First-principles data

- La3Si3Cl2 (space group C2/m): r2SCAN+rVV10 ωp 1.85 eV, rms electron group velocity at EF 3.34 ×10⁵ m/s, ρ0 × λ 51.1 ×10⁻¹⁶ Ω m², minimum plasma frequency 0.62 eV, largest principal plasma frequency 2.84 eV, ρ × λ (best axis) 22.8 ×10⁻¹⁶ Ω m²
- NaSbTeS (space group R3m): r2SCAN+rVV10 formation energy -0.63 eV atom⁻¹